Calculated properties

Formula, Symmetry, System, Functional, Remark, Substitution energy E_sub [eV]
3R-MoS2, "R3m, no. 160", "Y_Mo center, 1 of 12 replaced", optB88-vdW, doubtful: it includes the strain energy of another functional's geometry, 0.23
rhombohedral AuGa2La, "R-3m, no. 166", "In_Ga center, 1 of 16 replaced", PET-OMAD-S (machine-learned potential), -, 0.35